According to DFT (PBEsol), dipotassium hexachlorotungstate [Fm3̄m] has a ρ of 3.465 g/cm3, a mean distance to the closest neighbouring atom of 2.594 Å, a cell parameter a of 9.690 Å and a mean distance between the potassium site and the 12 closest atoms of 3.427 Å. Measurements on K2WCl6 (Fm-3m) find a = 9.88 Å (K2PtCl6 type).
According to DFT (PBEsol), Sb4O5S5 [P-1] has a ρ of 3.934 g/cm3, a mean distance to the closest neighbouring atom of 2.154 Å, a cell parameter a of 5.167 Å, a cell length b of 5.226 Å, a lattice parameter c of 11.90 Å and a d_avg (Sb site to first-shell neighbours) of 1.945 Å.
According to DFT (PBE), B20 nickel monosilicide (-1% uniaxial strain along [001]) has a ρ of 6.259 g/cm3, a mean distance to the closest neighbouring atom of 2.364 Å, a smallest first-neighbour distance of silicon of 2.364 Å, a longest Si–X distance (X = first-shell neighbor) of 2.455 Å and a mean transverse strain ε_trans of 0.433 %. As measured, unstrained NiSi (Pnma) has a density of 5.92 g/cm³.
According to DFT (r2SCAN), diindium trioxide [P3̄m1] has a ρ of 7.466 g/cm3, a mean distance to the closest neighbouring atom of 2.156 Å, a cell parameter a of 3.420 Å, a lattice parameter c of 6.096 Å and a smallest separation between any indium atom and another atom of 2.083 Å. Experimentally, In2O3 (cubic, Ia-3) has a density of 7.18 g/cm³ (298 K).
According to DFT (PBEsol), ordered Hf₀.₅Ti₀.₅O₂ [Pmmn] has a ρ of 7.848 g/cm3, a mean distance to the closest neighbouring atom of 1.975 Å, a cell parameter a of 3.448 Å, a cell length b of 3.486 Å, a lattice parameter c of 10.22 Å and a mean distance between the titanium site and the 4 closest atoms of 1.947 Å. In experiments on Hf0.5Ti0.5O2 (Pbcn), the density is 7.21 g/cm³.
According to DFT (PBEsol), hcp Ca [P63/mmc] has a ρ of 1.632 g/cm3, a mean distance to the closest neighbouring atom of 3.846 Å, a cell parameter a of 3.846 Å, a lattice parameter c of 6.367 Å and a smallest separation between any calcium atom and another atom of 3.846 Å. Experiment gives it a = 3.98, c = 6.52 Å (hcp, above 450 C). Experiment gives Ca (fcc, Fm-3m) a density of 1.54 g/cm³ (293 K, macroscopic).
According to DFT (r2SCAN), Cs₂PtBr₃F₃ [Fmm2] has a ρ of 4.782 g/cm3, a mean distance to the closest neighbouring atom of 2.468 Å, a cell length b of 10.68 Å, a lattice parameter c of 10.42 Å and a d_avg (Br site to first-shell neighbours) of 2.456 Å.
At the DFT (r2SCAN) level, Sr2SnZrO6 [Fm-3m] shows a ρ of 5.766 g/cm3, a mean distance to the closest neighbouring atom of 2.215 Å, a cell parameter a of 8.214 Å and a mean distance between the tin site and the 6 closest atoms of 2.040 Å.
At the DFT (PBEsol) level, PbGeO3 [Pm-3m] (-1% uniaxial strain along [001]) shows a ρ of 9.640 g/cm3, a mean distance to the closest neighbouring atom of 2.073 Å, a smallest first-neighbour distance of germanium of 1.901 Å, a longest Ge–X distance (X = first-shell neighbor) of 1.927 Å and a mean transverse strain ε_trans of 0.332 %. In experiments on unstrained PbGeO3 (phase not stated), the density is 6.54 g/cm³ (single crystal).
According to DFT (PBEsol), copper thiogallate [P6₃/mmc] has a ρ of 4.321 g/cm3, a mean distance to the closest neighbouring atom of 2.197 Å, a cell parameter a of 3.580 Å, a lattice parameter c of 13.67 Å and a mean distance between the sulfur site and the 4 closest atoms of 2.361 Å. When CuGaS2 (gallite, I-42d) is measured, the density is 4.35 g/cm³ (calculated from X-ray cell).
At the DFT (PBEsol) level, GeZrO₄ [Pc] shows a ρ of 5.984 g/cm3, a mean distance to the closest neighbouring atom of 1.869 Å, a cell parameter a of 4.854 Å, a cell length b of 4.935 Å, a lattice parameter c of 5.311 Å and an angle between the a and c axes of the conventional cell of 96.20 degrees.
According to DFT (r2SCAN), rubidium silver bismuth chloride [Fm3̄m] has a ρ of 3.765 g/cm3, a mean distance to the closest neighbouring atom of 2.897 Å, a cell parameter a of 10.73 Å and a mean distance between the bismuth site and the 6 closest atoms of 2.697 Å.